r²SCAN, from the optical spectrum predicts that tetragonal BaMg4B5 in No. 123 has a plasma frequency ωp of the free electrons of 4.35 eV. r²SCAN+rVV10 gives hexagonal Ba3Pt2Bi2I in No. 194 a net magnetization of 0.00 μB per atom. HSE06 predicts that RbGeBr3 in Pna21 has a theoretical minimum direct band gap of 2.83 eV. r2SCAN predicts that Mg2V3CN4 in R-3m (remark: the magnetic order is undecided) has a max. atomic moment of 0.84 μB, a saturation magnetic polarisation Js of 0.14 T, a Fermi-level spin polarization magnitude of 41 % and a min(E_non-FM) − EFM of 1 meV per magnetic atom.